Simulation summary

[r²SCAN] Fe4Pd3Ni (space group C2/m), (010) surface, 6.8 Å film: average nearest-neighbor distance = 2.474 Å, distance between the top and bottom atomic planes of the slab = 5.500 Å, separation of the closest pair of atoms = 2.358 Å
[HSE06] BaSr₂Cu, thin (11-20)-oriented layer, thickness t ≈ 9 Å (ordered-cell indices), Ca substitution at the outermost Ba sites: vacuum work function = 2.62 eV
[r²SCAN] MgSc4Ag (space group P4/mmm): length of lattice vector a = 3.279 Å, cell parameter along the c axis = 12.84 Å, calculated density = 3.753 g/cm³, average nearest-neighbor distance = 3.092 Å, separation of the closest pair of atoms = 2.965 Å
[LDA] AcOH(10-10) slab (space group R-3m), 3.6 Å thick film: electron affinity = 2.39 eV
[PBEsol] IrPTe(001) slab (space group Pbca), 18.3 Å thick film: E_vac − E_VBM = 4.93 eV
[SG4] SnBiSbTe₄ (space group P2/m) (remark: doubtful: it includes the strain energy of another functional's geometry): formation energy per atom = -0.20 eV per atom
[HSE06] SrBeAsH (space group P3m1): computed min. direct gap = 3.081 eV
[SCAN+rVV10] PbCdI₄ (space group C2/m) (remark: doubtful: it includes the strain energy of another functional's geometry): formation energy per atom = -0.88 eV per atom
[GAM] ZnWO4, (001) film, about 8 Å thick ({101} on the underlying tetragonal axes), with S for the outermost O: electron affinity = 5.43 eV
[AM05] Cs₂PSe₅ (space group P-1), neutral vacancy on the cesium sublattice (V_Cs) (8-fold site), pure-element reservoirs, 32-atom supercell (remark: doubtful: it includes the strain energy of another functional's geometry): E_f = 3.34 eV
[PBEsol] Li2MoOF5 (space group Cm) (remark: doubtful: differences from other cells or methods may come from unequal k-meshes, smearings or other settings): largest local magnetic moment (spin contribution) = 0.510 μB
[PBEsol] FrPbSb (space group C2/m): formation energy per atom = -0.28 eV per atom